DFT results

When SrLaTcH6 (P3m1, No. 156) is calculated with DFT-r2SCAN, the computed band gap is 1.28 eV.